Calculated properties

Formula & Case & Functional & Remark & Result \\
\hline
Si(100)-(2×1) surface with every surface dimer terminated by one H per atom & etch step (*Si)2(*SiH)SiH + HCl(g) → (*Si)2(*SiH)SiCl + H2(g) (HCl replacing H), surface unit cell of 1.18 nm² & r2SCAN+rVV10 & - & bond length of the newly formed Si–Cl bond in the product state 2.08 Å \\
amorphous SiO2 with 4.1 OH per nm² & etch step (*O)2SiF2 + Cl2(g) → (*O)SiClF2 + *OCl (Cl2 breaking the Si-O back bond; once the site has reacted with 1 HF), at the Si that starts bonded to F at 1.57, F at 1.58, O at 1.61 and O at 1.61 Å, whose 1.61 Å bond breaks, 1.45 nm² cell & r2SCAN+rVV10 & one patch of a glass that a learned potential made; one site of one small amorphous model; the surface is metastable, as it has a lower form & d(Si–Cl) of the new bond in the product 2.01 Å; d(O–Cl) of the new bond in the product 1.69 Å \\